Simulation summary

crystal & symmetry & functional & result \\
\hline
BY$_3$ & P6$_3$22, #182 & r²SCAN & site magnetic moment (max.) 0.14 μ_B; saturation magnetization 0.16 T; magnitude of the spin polarization at the Fermi level 36 % \\
Fe$_{21}$O$_{40}$Ti$_9$ & P1, #1 & r2SCAN+U & site magnetic moment (max.) 3.73 μ_B; saturation magnetization 0.99 T; energy advantage of parallel spin alignment over the best alternative arrangement -42 meV per magnetic atom \\
Y5Co22Al3 & Cmmm & r²SCAN & site magnetic moment (max.) 1.88 μ_B; saturation magnetization 0.00 T; magnitude of the spin polarization at the Fermi level 0.00 %; energy advantage of parallel spin alignment over the best alternative arrangement -9 meV per magnetic atom \\
Br$_2$Fe$_2$S & Cmc2$_1$, #36 & r2SCAN+rVV10 & site magnetic moment (max.) 3.41 μ_B; saturation magnetization 0.00 T; energy advantage of parallel spin alignment over the best alternative arrangement -82 meV per magnetic atom \\